Simulation summary

[r²SCAN] non-crystalline In–Ga–Zn oxide with [In]:[Ga]:[Zn] = 2:2:1, O atom (bonded to 1 In and 2 Ga at 1.85 to 2.09 Å), sample 5, generated by quenching, no defect introduced (remark: such values missed their lab check; a learned potential made the glass): quadrupole coupling C_Q of ¹⁷O = 5.69 MHz, field-gradient asymmetry η = 0.28
[ωB97M-V/SMD//B3LYP-D4] third intermediate in the aqueous cleavage of the Si-O bond of Si(OSiH3)F2-OSiH3 (a cluster model of SiO2) by water (helped by ethylenediamine), 3 further explicit waters, etchant at 1 mol/L, associative path; at this point: adduct: Si-O Wiberg bond order (bond to the leaving group) = 0.67, intrinsic atomic orbital charge on the central Si = 1.89 e, intrinsic atomic orbital charge on the leaving O = -1.02 e
[r2SCAN+rVV10//rev-vdW-DF2] Ti(N(CH₃)₂)2Cl₂* + AlI₃* → Ti(N(CH₃)₂)2Cl* + AlClI₃* on the Al-terminated Al₃Ti(110) surface (remark: this method puts whole depositions too far uphill; a bond is so stretched that an adsorbate may be little more than its pieces): reaction energy (each species adsorbed separately) = 0.88 eV
[rev-vdW-DF2] reaction CCHC* → CHC* + C* on Ru(0001) precovered with 3.9 CN per nm², A = 1.02 nm² (remark: this method missed its lab check on clean surfaces' barriers): reverse activation barrier from the separately adsorbed products = 0.91 eV, energy of the transition state less that on the clean surface, both relative to the gas = 0.73 eV